DFT results

Calculations on the (100) Ba2SeTe surface [Pmmn, #59] (slab thickness = 11.9 Å) with GW (G₀W₀@PBE) yield a calculated band gap of 2.83 eV.

Calculations on GeP2 [Pa-3, #205] with r2SCAN meta-GGA yield a calculated band gap of 0.00 eV.

Calculations on the (10-10) surface of Y3PtIn5 [P-62m] (19.2 Å film) with HSE06 hybrid DFT yield a calculated band gap of 0.00 eV.

Calculations on the (001) HfNb2Sb surface [Cmcm, #63] (slab thickness = 5.3 Å) with HSE06 hybrid DFT yield a calculated band gap of 0.00 eV.

Calculations on the (100) Mg3MnO4 surface [I4/mmm, #139] (slab thickness = 4.3 Å) with r2SCAN meta-GGA (remark: not the ground state) yield a calculated band gap of 0.93 eV.

Calculations on the (100) surface of BaAgBi [P4/nmm] (12.4 Å film) with DFT-LDA yield a calculated band gap of 0.00 eV.

Calculations on the (100) BiInO3 surface [Pna21, #33] (slab thickness = 11.9 Å) with HSE06 hybrid DFT yield a calculated band gap of 3.70 eV.

Calculations on Sr6AsPSb2 [Pmm2, #25] with HSE06 hybrid DFT yield a calculated band gap of 1.41 eV.

With HSE06 hybrid DFT, we obtain for the (11-20) surface of Ti4SnBiN2 [P-6m2] (4.8 Å film) a calculated band gap of 0.00 eV.

With r2SCAN+SOC, we obtain for the (110) surface of LuAlSi [Cmcm] (14.7 Å film) a calculated band gap of 0.00 eV.

Calculations on Hf2TiNbN4 [R3m] with HISS yield a calculated band gap of 0.00 eV.

Calculations on the (11-20) RbScHgBr6 surface [P312, #149] (slab thickness = 3.5 Å) with HSEsol yield a calculated band gap of 4.29 eV.

Calculations on the (100) surface of Mn2Ga3 [P4/m] (9.0 Å film) with HISS yield a calculated band gap of 0.00 eV.

With HSE06 hybrid DFT, we obtain for the (010) Zr2TiIr2In3 surface [Amm2, #38] (slab thickness = 6.4 Å) a calculated band gap of 0.00 eV.

With HSE06 hybrid DFT, we obtain for the (0001) BaMo3Se3 surface [P63/m, #176] (slab thickness = 11.2 Å) a calculated band gap of 0.00 eV.

With vdW-DF3-opt2, we obtain for the (101) Ta5W4Zn surface [P4/mmm, #123] (slab thickness = 12.7 Å) a calculated band gap of 0.00 eV.